First-principles data

- Hf2TiSnZn2N2 (Amm2): r2SCAN+rVV10 density of states N(E) averaged over approximately E_F ± 0.4 eV 0.501 states/eV per atom
- BaCuSn2 (Cmcm), (001) surface, 6.9 Å film: vdW-DF-C09 calculated band gap 0.00 eV
- rocksalt magnesium selenide: MS-B86bl hole effective mass m_h* harmonically averaged over directions 0.392 mₑ
- Ga6N4PAs (P3m1, No. 156): r2SCAN a-axis lattice constant 3.421 Å, c-axis lattice parameter 17.05 Å